* orthorhombic PtSi (space group Pnma), point defect V(Pt) (q = 0), 32-atom cell: r²SCAN average outward displacement of the defect's nearest neighbors -0.109 Å, largest atomic shift in the host crystal 0.242 Å
* In2Ga2AlP5 (space group Cm), neutral P vacancy (next to 2 Ga and 2 In), 30-atom cell: GGA-PBEsol average outward displacement of the defect's nearest neighbors -0.180 Å, largest atomic shift in the host crystal 0.483 Å
* LaYO₃ (space group R32), point defect La(Y) (q = 0), 40-atom cell: r²SCAN average outward displacement of the defect's nearest neighbors 0.099 Å, largest atomic shift in the host crystal 0.165 Å
* B₂O₃-I, point defect V(O) (q = 0) (site 2 of 2), 45-atom cell: GGA-PBEsol average outward displacement of the defect's nearest neighbors -0.293 Å, largest atomic shift in the host crystal 0.350 Å
* BaTiO₃ (space group Amm2), point defect V(Ti) (q = 0), 30-atom cell: GGA-PBEsol average outward displacement of the defect's nearest neighbors 0.195 Å, largest atomic shift in the host crystal 0.304 Å
* Na₂SeO₃ (space group P321), point defect V(Na) (q = 0) (site 1 of 3), 36-atom cell: GGA-PBEsol average outward displacement of the defect's nearest neighbors 0.424 Å, largest atomic shift in the host crystal 0.479 Å
* TiWAs₂ (space group Imm2), point defect V(As) (q = 0) (next to 2 Ti and 4 W), under +1% of biaxial strain in the (010) plane ({100} on the underlying tetragonal axes), 36-atom cell: GGA-PBEsol average outward displacement of the defect's nearest neighbors 0.000 Å, largest atomic shift in the host crystal 0.059 Å
* Sc₄In₃N₇ (space group C2/m), point defect Sc(In) (q = 0) (site 2 of 2), 28-atom cell: r²SCAN average outward displacement of the defect's nearest neighbors -0.047 Å, largest atomic shift in the host crystal 0.068 Å
* ordered Sn₀.₂₅Si₀.₇₅O₂ (space group Cmmm), point defect V(Si) (q = 0) (site 2 of 2), 24-atom cell: r²SCAN average outward displacement of the defect's nearest neighbors 0.126 Å, largest atomic shift in the host crystal 0.147 Å
* VSi2 (space group P3112), neutral Si vacancy, 27-atom cell: r²SCAN average outward displacement of the defect's nearest neighbors -0.027 Å, largest atomic shift in the host crystal 0.153 Å
* Fe₆PtNi (space group P4/mmm), point defect Pt(Ni) (q = 0), 32-atom cell: GGA-PBEsol average outward displacement of the defect's nearest neighbors 0.067 Å, largest atomic shift in the host crystal 0.068 Å
* ordered Sc₀.₆₂₅Al₀.₃₇₅N (space group P-6m2), point defect Al(Sc) (q = 0) (site 3 of 3), 48-atom cell: r²SCAN average outward displacement of the defect's nearest neighbors -0.121 Å, largest atomic shift in the host crystal 0.133 Å